First-principles data

## ScAl in Pm-3m, cobalt diffusion by exchange with a vacancy, on the Sc sublattice, in a pair with one Sc vacancy
PBEsol on r2SCAN geometries results
remark: the same calculation in r2SCAN missed its lab check; the whole cell distorts, so it may depend on the cell's size; may not be converged with the cell's size
activation energy of diffusion at a fixed vacancy concentration: 1.36 eV

## TiSi<sub>2</sub> in Cmcm, tungsten diffusion by exchange with a vacancy, Ti-site substitution plus Ti vacancy, a < c < b cell convention
optB86b-vdW on r2SCAN geometries results
remark: the same calculation in r2SCAN missed its lab check; an upper bound
activation energy of diffusion at a fixed vacancy concentration: 5.02 eV

## TaB2 in P6/mmm, Zr migration by the vacancy mechanism, on Ta's site, paired with a vacancy of Ta
DFT (r2SCAN) results
remark: this method missed its lab check; the ideal crystal is unstable in this method
activation energy of diffusion at a fixed vacancy concentration: 6.31 eV

## RuSi in Pm-3m, hafnium diffusion by exchange with a vacancy, on the Ru sublattice, in a pair with one Ru vacancy
DFT (r2SCAN) results
remark: this method missed its lab check; may not be converged with the cell's size; an upper bound
activation energy of diffusion at a fixed vacancy concentration: 3.00 eV